Zr6Os7Ga16 in Fm-3m, No. 225 was studied in r²SCAN, where its average Bader charge of Zr equals 1.51 e, its average Bader charge of Os equals -1.48 e and its average Bader charge of Ga equals 0.08 e.